DFT results

Within DFT-r2SCAN, the vacancy-S pair (V_{Zn}–S_{O}) in zincite (ZnO) (charge -2) (remark: such values missed their lab check) is found to have an initial-state O 1s core-level shift (CLS) in binding energy vs. pristine bulk, mean over 2 atoms 2.6 Å from the defect centre of -1.90 eV, an initial-state chemical shift of the oxygen 1s binding energy for one atom 2.8 Å from the centre of the defect, referenced to the perfect lattice of -1.73 eV and an initial-state chemical shift of the oxygen 1s binding energy for one atom 5.0 Å from the centre of the defect, referenced to the perfect lattice of -0.96 eV.